Calculated properties

With CCSD(T)//ωB97X-D3(BJ), we obtain for the gas-phase ligand exchange Al(C2H5)2F + Zn(C2H5)2 → Al(C2H5)3 + Zn(C2H5)F (remark: not checked against measurements) an enthalpy of reaction at 298 K of 97.1 kJ mol⁻¹.
Calculations on the insertion reaction Si(CH3)4 + GeH2 → CH3GeH2Si(CH3)2CH3 in the gas phase with r2SCAN-D4//ωB97X-D3(BJ) yield an enthalpy of reaction at 298 K of -167.9 kJ mol⁻¹.
With PBE0-D3(BJ)//ωB97X-D3(BJ), we obtain for the gas-phase ligand-exchange reaction InHF2 + BH3 → InH2F + BH2F (remark: not checked against measurements) an enthalpy of reaction at 298 K of -98.3 kJ mol⁻¹.
Calculations on the gas-phase ligand-exchange reaction InF3 + SiCl4 → InClF2 + SiCl3F with PBE0-D3(BJ)//ωB97X-D3(BJ) (remark: not checked against measurements) yield an enthalpy of reaction at 298 K of -109.5 kJ mol⁻¹.
With ωB97M-V//ωB97X-D3(BJ), we obtain for the gas-phase formation of CrO2(SiCl3)Cl and HCl from CrO2Cl2 and SiHCl3 by silylation (remark: not checked against measurements; a species has a lower, rearranged form) an enthalpy of reaction at 298 K of 31.3 kJ mol⁻¹, a Gibbs free energy of reaction at 100 °C and 1 bar of 35.0 kJ mol⁻¹, a Gibbs free energy of reaction at 200 °C and 1 bar of 37.0 kJ mol⁻¹, a Gibbs free energy of reaction at 300 °C and 1 bar of 39.1 kJ mol⁻¹ and a Gibbs free energy of reaction at 400 °C and 1 bar of 41.2 kJ mol⁻¹.